{"formula": "amorphous HfO2 surface bearing 6.7 OH groups per nm²", "case": "reaction [CH3S]* + HfCl4 → Cl* + [CH3S]HfCl3 at a full inhibitor layer of methanethiol (bound by MeSH + OH* → CH3S* + H2O; 3.3 per nm²), less one molecule per cell,, 1.19 nm² periodic slab, gas held at 10 Pa", "xc": "transition-state theory on rev-vdW-DF2//r2SCAN+rVV10", "remark": "not checked against measurements; from a constrained structure, not a true saddle; one patch of a glass that a learned potential made; the true top may be higher; with estimated vibrations", "log10 of the rate constant from the adsorbed state in s⁻¹ at 250 °C": 6.7, "log10 of the reaction probability at 250 °C": -0.3}